Task: estimate the HSE06 on r2SCAN geometries result for an O atom (bonded to 1 In, 1 Ga and 2 Zn; 2.81 Å from the defect) at an O vacancy holding one H (charge -1; as H on metal; the missing O was bonded to 1 In and 3 Zn; nearest metals In at 1.4 Å, Zn at 2.2 Å, Zn at 2.4 Å, Zn at 3.0 Å and In at 3.2 Å) in InGaZnO4 in the amorphous state (remark: such values missed their lab check; a learned potential made the glass; metals trap two of the electrons, and in HSE06 such forms are almost never as stable as charge +1; includes a lasting rearrangement of the glass).
Answer: NQCC C_Q for ¹⁷O -3.33 MHz